{"compound": "AlB2-type zirconium diboride", "system": "Ga substitutional on Zr, 1/8 substitution", "method": "DFT (LDA)", "density of states N(E) averaged over approximately EF ± 0.4 eV [states/eV per atom]": 0.104}
{"compound": "LaCuIrGe2 (lanthanum copper iridium germanide)", "space_group": "I-4m2, tetragonal", "method": "DFT-PBEsol", "minimum optical phonon frequency ω_min at the Γ point (imaginary modes negative) [cm^-1]": 54.03}